Q: What does GGA-PBEsol give for S on O's site in MgO [Fm-3m] (neutral)?
A: The distance from S to Mg (the 6 nearest Mg) is 2.26 Å and the stretching force constant between S and Mg (the 6 nearest Mg) is 8.3 eV/Å².